1. Ti$_2$AlN (P6$_3$/mmc), hafnium diffusion via vacancies, Al-site substitutional–vacancy pair, vacancy also on the Al site: r²SCAN μ(Hf) at the transition state 0 μ_B, V$_{rel}$ (saddle point) 7.3 Å³, shortest Hf-Ti interatomic distance at the saddle point 2.79 Å, shortest Hf-Al interatomic distance at the saddle point 2.92 Å
2. Ti$_2$N (P4$_2$/mnm), hafnium substitutional on titanium (Hf$_\text{Ti}$): r²SCAN Hf site moment, m(Hf) 0 μ_B, defect relaxation volume 4.9 Å³, minimum Hf-N distance 2.14 Å